Computed values

amorphous In-Ga-Zn oxide (In:Ga:Zn = 2:3:1), O atom (neighbours Ga at 2.02 Å (which has 5 O), In at 2.11 Å (4 O), In at 2.14 Å (5 O); 2.54 Å from the defect) at an O vacancy (charge 0; the missing O was bonded to 2 In and 2 Ga; nearest metals Ga at 1.6 Å, In at 2.0 Å, In at 2.2 Å, Ga at 2.2 Å and Zn at 3.5 Å) by LAK with a full core hole on r2SCAN geometries (remark: such values missed their lab check; a learned potential made the glass) => change in oxygen K-edge X-ray absorption onset energy from that of the same atom without the defect -0.23 eV, shift in the center of gravity of the O K-edge absorption relative to the same atom without the defect -0.02 eV
amorphous InGaZnO_x (In/Ga/Zn molar ratio 1/4/1), O atom (of a hydroxyl; neighbours Ga at 1.87 Å (which has 4 O), In at 2.24 Å (6 O), Zn at 2.49 Å (4 O); H at 0.973 Å; 0.97 Å from the defect) at interstitial H (charge +1; as a hydroxyl; nearest metals Ga at 2.3 Å, Ga at 2.6 Å, In at 2.7 Å, Zn at 3.0 Å and Ga at 3.2 Å) by r2SCAN with half a core hole (remark: such values missed their lab check; a learned potential made the glass) => change in oxygen K-edge X-ray absorption onset energy from that of the same atom without the defect 2.39 eV, shift in the center of gravity of the O K-edge absorption relative to the same atom without the defect 1.43 eV
reduced-density amorphous InGaZnO4 (ρ = 5.24 g cm⁻³), O atom (neighbours Ga at 1.83 Å (which has 4 O), Zn at 1.90 Å (3 O), In at 2.08 Å (6 O); 2.93 Å from the defect) at an O vacancy (charge 0; the missing O was bonded to 2 Ga and 2 Zn; nearest metals Ga at 1.5 Å, Ga at 1.6 Å, Zn at 2.5 Å, Zn at 3.3 Å and Zn at 3.6 Å) by r2SCAN with a full core hole (remark: such values missed their lab check; a learned potential made the glass) => change in oxygen K-edge X-ray absorption onset energy from that of the same atom without the defect -0.44 eV, shift in the center of gravity of the O K-edge absorption relative to the same atom without the defect -0.01 eV
amorphous indium gallium oxide with an atomic In:Ga ratio of 1:1, O atom (neighbours Ga at 2.01 Å (which has 5 O), In at 2.16 Å (5 O), In at 2.24 Å (4 O), In at 2.34 Å (6 O); 2.62 Å from the defect) at an O vacancy (charge +2; the missing O was bonded to 2 In and 1 Ga; nearest metals In at 2.3 Å, In at 2.4 Å, Ga at 3.3 Å, In at 3.4 Å and In at 3.6 Å) by LAK with a full core hole on r2SCAN geometries (remark: such values missed their lab check; a learned potential made the glass) => change in oxygen K-edge X-ray absorption onset energy from that of the same atom without the defect -0.47 eV, shift in the center of gravity of the O K-edge absorption relative to the same atom without the defect -0.22 eV